Q: What does r²SCAN+rVV10 give for Y- and F-doped o-Hf<sub>0.5</sub>Zr<sub>0.5</sub>O<sub>2</sub> (Pca2₁), Y on 6.25% of cation sites and F on 3.12% of anion sites (stress-free, one quasi-random Hf15Zr15Y2O62F2 cell)?
A: The effective coordination number of yttrium is 6.9, the mean Y bond length is 2.251 Å, the effective coordination number of hafnium is 6.8, the mean Hf bond length is 2.134 Å, the effective coordination number of zirconium is 6.7 and the mean Zr bond length is 2.145 Å.

Task: estimate the PBEsol + Landauer transport result for O at the Σ5 (210)[001] symmetric tilt grain boundary in fcc Rh (interstitial, 1.24 solute atoms per nm²) (remark: the same calculation in r2SCAN missed its lab check on pure metals' clean boundaries; may not be converged).
Answer: increase in resistance-area product over the clean boundary 0.021 fΩ m², specific resistance 0.338 fΩ m², mean electron reflection probability 44.2 % and Landauer–Büttiker conductance per unit area 1.306 ×10¹⁵ S/m²

Q: What does vdW-DF2 give for atomic H adsorbed on W(110), with half a layer of O in threefold hollows (2×1) (coverage 0.88 per nm²)?
A: The closest bonding distance of adsorbate H to surface W is 1.88 Å.

Task: estimate the DFT-LDA result for Sc/Ta co-substituted Pca2₁ HfO<sub>2</sub> (Sc on 6.25% of cation sites, Ta on 6.25% of cation sites) (stress-free, one quasi-random Hf28Sc2Ta2O64 cell).
Answer: mean static dielectric constant at fixed strain 21.6, static dielectric constant along the long a axis at fixed strain 19.5, clamped static relative permittivity along b 24.0 and low-frequency dielectric constant along [001], the polar axis, at constant strain 21.4

Task: estimate the RPBE//rev-vdW-DF2 result for the reaction W(CO)2* → W(CO)* + CO* on Si-terminated tetragonal WSi2(112).
Answer: activation energy (E<sub>a</sub>) relative to the adsorbed reactant state 1.55 eV

Task: estimate the rev-vdW-DF2//r²SCAN+rVV10 result for the reaction O-H* + O-SiH2I* → (O)2SiH2* + HI (later ligand exchange; following O-H* + SiH2I2 → O-SiH2I* + HI; the grafted Si is bonded to one O of the surface) on hydroxylated α-Al<sub>2</sub>O<sub>3</sub>(0001) with 15.3 bridging OH/nm² (1.37 nm² cell) (remark: not checked against measurements).
Answer: reaction energy to separated products at the most favourable site found 0.53 eV

Task: estimate the B2GP-PLYP-D3(BJ)//ωB97X-D3(BJ) result for the gas-phase dissociative ionization e⁻ + BBr3(PMe3) → BBr2(PMe3) + Br⁺ + 2 e⁻ (remark: not checked against measurements).
Answer: E<sub>th</sub> (thermochemical, 0 K) 15.59 eV

Task: estimate the PBE0-D3(BJ) on r²SCAN+rVV10 geometries result for the reaction Hf-O + HCl → Hf-Cl + H-O of one molecule with one Hf-O bond in a-HfSiO<sub>4</sub> (at one 1.95 Å bond picked for a low product, with the attacked Hf bonded to 6 O, and the leaving O to 2 Hf at an angle of 107° to the bond) (remark: a learned potential made the glass).
Answer: calculated Γ-point band gap of the cell before the molecule is introduced 6.72 eV

Q: What does r²SCAN-D4//ωB97X-D3(BJ) give for the gas-phase dissociation IrCp(CO)(NH3) → Ir(CO)(NH3) + Cp (remark: not checked against measurements)?
A: The bond dissociation energy (BDE) at 0 K is 2.84 eV.

Q: What does RPBE//rev-vdW-DF2 give for the reaction AlH2(CH3CH(CH3)O)* → AlH(CH3CH(CH3)O)* + H* on Al-terminated γ-TiAl(110) (remark: the saddle has no imaginary mode on a rigid slab)?
A: The activation energy (E<sub>a</sub>) relative to the adsorbed reactant state is 0.15 eV and the transition-state energy referenced to the vapour-phase reactant is -1.47 eV.

Q: What does PBEsol on HSE06 geometries give for an interstitial Fe atom in 4H-SiC (4H polytype, charge -1, spin 1/2, about C1 symmetry, nucleus: Si with 4 C at 1.87 to 1.95 Å and 1 Fe at 2.25 Å, 2.25 Å from the atom with the most spin)?
A: The atomic spin population (Voronoi partitioning) is 0.004 electrons.

Q: What does PBEsol (partly with r²SCAN force constants) + T-matrix and Boltzmann transport give for an As atom occupying a Ge lattice site in argutite (GeO<sub>2</sub>) (charge +1, no free-carrier scattering, 1e20 defects/cm³, 300 K, relaxation-time approximation) (remark: the same calculation in r2SCAN missed its lab check on dopants that give free carriers; the defect's scattering is probably a little low; the change in the bonds probably reaches beyond the atoms calculated)?
A: The 50% accumulation frequency of the lattice thermal conductivity is 3.9 THz and the phonon MFP at 50% thermal conductivity accumulation is 60 nm.

Q: What does r²SCAN-D4//ωB97X-D3(BJ) give for the electron-attachment-induced fragmentation of vapor-phase AlCl(PH₃) into Al(PH₃)⁻ and neutral Cl (remark: not checked against measurements)?
A: The E<sub>th</sub> (thermochemical, 0 K) is 4.14 eV.

Task: estimate the r2SCAN meta-GGA result for amorphous gallium zinc oxide (Ga:Zn = 1:2 in atomic ratio) with interstitial oxygen (at a site where it rests at charge 0 as a peroxide ion, with O bonded to Ga at 1.89 Å, Zn at 2.03 Å, and O bonded to Zn at 2.05 Å, Zn at 2.23 Å, Zn at 2.24 Å, Fermi level at the conduction band minimum, against ½O2) (remark: a learned potential made the glass; not checked against measurements, and a related check on crystals missed; one site in one model).
Answer: charged-state formation energy (q = 0) 0.47 eV and charged-state formation energy (q = -2) -1.78 eV

Q: What does PBEsol on HSE06 geometries give for an Ag atom occupying a Ga lattice site in Ga1 In1 O4 Zn1 in P2/m, #10 (Ga and Zn ordered in rows, charge -1, spin 1/2, about Cs symmetry, nucleus: Ga with 5 O at 1.90 to 1.97 Å, 3.08 Å from the atom with the most spin)?
A: The nuclear quadrupole coupling constant (NQCC) of gallium-69 is -11.3 MHz and the atomic spin population (Voronoi partitioning) is -0.001 electrons.

Q: What does r²SCAN ΔSCF give for an O atom (neighbours Ga at 1.86 Å (which has 4 O), Ga at 1.87 Å (4 O), Zn at 1.97 Å (4 O); 2.23 Å from the defect) at an O vacancy (charge +2; the missing O was bonded to 2 Ga and 1 Zn; nearest metals Ga at 2.0 Å, Zn at 2.4 Å, Ga at 2.9 Å, Ga at 3.0 Å and Ga at 3.1 Å) in amorphous Ga-Zn-O with Ga:Zn = 5:1 (remark: not checked against measurements; a learned potential made the glass; includes a lasting rearrangement of the glass; without the cell's charged background, about 0.2 eV higher per unit of positive charge)?
A: The O 1s core-level binding energy shift relative to the O average in the defect-free film is 0.48 eV.

Q: What does HSE06 hybrid DFT give for the complex formed by an O vacancy and an O vacancy in sinoite (Si<sub>2</sub>N<sub>2</sub>O) (charge +1, spin 1/2, about Cs symmetry, nucleus: N with 3 Si at 1.70 to 1.75 Å, 1.7 Å from the atom with the most spin, mean of 2 alike) (remark: this charge is never the stable one)?
A: The ¹⁴N Fermi contact hyperfine constant is 17.3 MHz, the ¹⁴N dipolar HFCC A<sub>dip</sub> (A∥ = A<sub>iso</sub> + 2A_dip) is 2.85 MHz, the e²Qq/h (¹⁴N) is -2.21 MHz, the EFG asymmetry parameter η is 0.28, the atomic spin population (Voronoi partitioning) is 0.056 electrons and the integrated s spin density inside the atomic PAW sphere is 0.006 electrons.

Task: estimate the ωB97M-V//ωB97X-D3(BJ) result for the gas-phase dissociation Rh(chd) → Rh + chd (chd: 1,3-cyclohexadiene) (remark: not checked against measurements; a ground state's spin is unsure; an atom's spin-orbit lowering may be too small).
Answer: bond dissociation energy (BDE) at 0 K 1.99 eV

Task: estimate the HSE06 on r²SCAN geometries result for an O atom (bonded to 2 In and 2 Ga; 2.46 Å from the defect) at an O vacancy holding two H (charge +2; as one H on metal and a hydroxyl; the missing O was bonded to 1 In and 2 Ga; nearest metals Ga at 1.6 Å, Ga at 2.0 Å, In at 2.6 Å, Ga at 3.2 Å and Ga at 3.3 Å) in amorphous In-Ga-Zn oxide (In:Ga:Zn = 1:4:1) (remark: such values missed their lab check; a learned potential made the glass; the sign means little, as η is near 1).
Answer: ¹⁷O quadrupole coupling constant (C_Q) -1.80 MHz

Task: estimate the r²SCAN-D4/SMD//B3LYP-D4 result for the aqueous cleavage of the Hf-O bond of Hf(OH)3-OHf(OH)3 (a cluster model of HfO2) by water (3 further explicit waters, in pure water, hydrolysis) (remark: this method missed its lab check; includes the metal's uptake of water; the metal may hold too few waters; forms with a further bridge, which can be much lower, were left out).
Answer: Gibbs energy change ΔG for forming the prereaction complex from the separated reactants at 25 °C -104.3 kJ mol⁻¹, free energy barrier to Hf–O bond breaking measured from the isolated reactants at 25 °C -44.7 kJ mol⁻¹ and G<sub>rel</sub> of the product complex (25 °C, reference: infinitely separated reactants) -65.4 kJ mol⁻¹

Task: estimate the r²SCAN+rVV10 result for tetragonal (P42/nmc) ZrO2 (clamped to the polar phase's (001) plane at +2% biaxial strain, in its own lowest orientation) (remark: the tetragonal cell is distorted, and is tetragonal only on average).
Answer: mean q<sub>B</sub>(Zr) 2.68 e and mean q<sub>B</sub>(O) -1.34 e

Task: estimate the transition-state theory on optB88-vdW//r²SCAN+rVV10 result for bis(ethylcyclopentadienyl)ruthenium adsorbed on a full inhibitor layer of benzenethiol (bound by PhSH → C6H5* + S* + ½ H2; 1.9 per nm²) on clean Ru(0001) surface (1.57 nm² cell, gas at 10 Pa) (remark: not checked against measurements; with estimated vibrations).
Answer: log10 θ<sub>eq</sub> of the intact molecule at 250 °C, neglecting reactions -5.4

Q: What does LAK on r²SCAN geometries give for an O atom (bonded to 2 In, 1 Ga and 1 Zn at 1.83 to 2.27 Å) in non-crystalline In–Ga–Zn oxide with [In]:[Ga]:[Zn] = 4:1:1 (defect-free, quenched sample 1) (remark: such values missed their lab check; a learned potential made the glass; the sign means little, as η is near 1)?
A: The ¹⁷O quadrupole coupling constant (C_Q) is -2.73 MHz.

Task: estimate the DFT-LDA result for wurtzite AlN with As on 8.33% of the anion sites (stress-free, Al48N44As4 cell, single domain) (remark: the same calculation in r2SCAN+rVV10 missed its lab check).
Answer: piezoelectric strain constant d<sub>33</sub> 5.4 pm/V, piezoelectric strain constant d<sub>31</sub> -2.1 pm/V, piezoelectric strain constant d<sub>15</sub> -3.3 pm/V and thin-film piezoelectric coefficient d33,f along c, substrate-clamped 4.25 pm/V

Q: What does harmonic transition-state theory on rev-vdW-DF2 give for the reaction HN(CH3)2* → N(CH3)2* + H* on Al/Ni-terminated NiAl(110) (remark: this method missed its lab check on barriers)?
A: The log₁₀ of the forward rate constant k<sub>f</sub> (s⁻¹) at 200 °C is 4.2, the log₁₀ of the forward rate constant k<sub>f</sub> (s⁻¹) at 300 °C is 5.8, the log₁₀ of the forward rate constant k<sub>f</sub> (s⁻¹) at 400 °C is 6.9, the log10 k<sub>b</sub> (s⁻¹ per site, unit coverages) at 300 °C is 7.8 and the log10 of the reactive sticking probability at 300 °C is -2.1.

Task: estimate the ωB97M-V//ωB97X-D3(BJ) result for the gas-phase dissociation Ru(chd)(CO)3⁻ (rearranged) → Ru(chd)(CO)2⁻ + CO (chd: 1,3-cyclohexadiene) (remark: not checked against measurements).
Answer: 0 K dissociation energy 0.78 eV

Q: What does optB86b-vdW give for a stack of α-In2Se3 (fourfold side down), α-In2Se3 (fourfold side down) and α-In2Se3 (fourfold side up) (bottom to top) in AbBcA BcCaB CbAaC stacking (sites lettered from the bottom, anions in capitals) (remark: not checked against measurements; rough, as the gap is nearly or fully closed)?
A: The difference in mean electrostatic potential at the atomic sites (layer 2 minus layer 1, counted from the bottom) is -804.9 mV and the difference in mean electrostatic potential at the atomic sites (layer 3 minus layer 2, counted from the bottom) is 102.4 mV.

Task: estimate the HSE06 hybrid DFT result for the complex formed by a Mg atom occupying a Si lattice site and an interstitial H atom in beta-Si<sub>3</sub>N<sub>4</sub> (charge 0, spin 1/2, about Cs symmetry).
Answer: total hydrogen spin population 0.00 electrons, total magnesium spin population 0.00 electrons, total nitrogen spin population 1.00 electrons and total silicon spin population 0.01 electrons

Q: What does r2SCAN meta-GGA give for an O-site vacancy near the SiO<sub>2</sub> (nitrided)/SiC (4H, polar faces) interface (4.3 Å into the amorphous SiO2 from interface 2, the C face, (000-1), of 4H-SiC against nitrided SiO2, at a site bonded to 2 Si) (remark: one site in one model; shallow levels aren't counted)?
A: The stable charge state across the 4H-SiC band gap is 0.00 e.

Task: estimate the DD-RSH-CAM result for Y on Ti's site in cubic SrTiO3 in Pm-3m (remark: a lower state may be missing; the carriers may be the host's own; a charge may not be stable; this method missed its lab check).
Answer: (+1/0) donor level above the valence band 0.34 eV and (+1/0) donor level below the conduction band 3.93 eV

Q: What does PBEsol on r²SCAN geometries give for a neutral Mo vacancy in MoP in P-6m2 (remark: not checked against measurements)?
A: The E<sub>form</sub> vs. elemental bulk Mo is 2.41 eV.

Q: What does r²SCAN+rVV10 give for the reaction Si-O + NH3 → Si-NH2 + H-O of one molecule with one Si-O bond in amorphous SiO_x network with stoichiometry x = 1.75 (represented by Si<sub>40</sub>O<sub>70</sub>) (at one 1.63 Å bond picked as typical, with the attacked Si bonded to 3 O and 1 Si, and the leaving O to 2 Si at an angle of 144° to the bond) (remark: this method missed its lab check on reaction energies; the glass is a bond-switching model; other bonds change too)?
A: The Δ<sub>r</sub>G at 25 °C and gas partial pressures of 1 bar each is 1.75 eV, the Δ<sub>r</sub>G at 400 °C and gas partial pressures of 1 bar each is 2.38 eV and the Δ<sub>r</sub>G at 900 °C and gas partial pressures of 1 bar each is 3.18 eV.